[B2GP-PLYP-D3(BJ)//ωB97X-D3(BJ)] gas-phase dissociative ionization e⁻ + MoCl4(OiPr) → MoCl4 + OiPr⁺ (rearranged) + 2 e⁻ (remark: not checked against measurements): thermochemical onset at 0 K = 8.32 eV
[DFT-r2SCAN] carborundum (No. 186), 4H polytype, [2-1-10] uniaxial tension, all other stress components zero: minimum phonon frequency over q-points commensurate with a small supercell at a tensile strain of 22.5% (excluding acoustic modes at Γ, imaginary given as negative) = 5.25 THz
[TASK on r2SCAN geometries] aluminium antimonide (No. 216), extrinsic (extra-plane) stacking fault on (111), with a periodicity of 46 Å (remark: not checked against measurements; a shift away from the gap comes only from the repetition): calculated bandgap narrowing = 0.005 eV, ΔE_v relative to the perfect crystal = 0.021 eV, conduction band minimum relative to that of the pristine bulk = 0.016 eV
[ωB97M-V//ωB97X-D3(BJ)] gaseous SeH(SiMe3), name: hydrido(trimethylsilyl)selenium (remark: not checked against measurements; the ion is at best metastable): adiabatic electron affinity EA_ad (anion fragments into a weakly bound complex) = -0.59 eV, negative-ion vertical detachment energy (ion made up of loosely held fragments) = 1.66 eV
[DFT-HSE06] free-standing single layer of 1T-SnSe2 with one adsorbed bismuth atom (remark: the defect holds the carrier little better than the perfect sheet does; such values missed their lab check): ε(+2/+1) − E_v = -0.03 eV, E_c − ε(+2/+1) = 1.56 eV, charge-state transition energy E(+2/+1) on the absolute vacuum scale = -6.61 eV
[DFT-r2SCAN] Cl-substituted O site in an a-HfO2 stack with TaN(001) electrodes on both sides and 4.8 more O per square nanometre, d = 2.0 Å from the electrode's outermost plane, interface 1, 2 Hf + 1 Ta coordination, 8.0×10¹³ cm^-2 (remark: one site in one model; includes a wider rearrangement of the stack; only its sign was checked against measurements): electron Schottky barrier shift (positive if the effective work function rises) = -0.18 eV
[ωB97M-V/SMD//B3LYP-D4] hydrolysis of the Si–Sn bond in the SiGeSn cluster model Si(OH)3-SnH3 by H2O in aqueous solution, associative mechanism, in pure water, 3 extra water molecules treated explicitly (remark: this method missed its lab check; the change with temperature is unreliable): Δ‡G at 80 °C (greatest increase from the reactants or any preceding local minimum) = 66.9 kJ/mol, lg(k/s⁻¹) per bond from Eyring theory in pure H2O at 80 °C = 3.0, Δ‡G at 160 °C (greatest increase from the reactants or any preceding local minimum) = 81.5 kJ/mol, lg(k/s⁻¹) per bond from Eyring theory in pure H2O at 160 °C = 3.1
[scalar-relativistic r2SCAN] isolated He⁰–Ga⁰ atom pair, lowest-energy state found, with respect to the isolated atoms (remark: not checked against measurements): interatomic potential energy U(r) at r = 2.2 Å = 0.224 eV, interatomic potential energy U(r) at r = 2.4 Å = 0.120 eV, interatomic potential energy U(r) at r = 2.6 Å = 0.064 eV, interatomic potential energy U(r) at r = 2.8 Å = 0.035 eV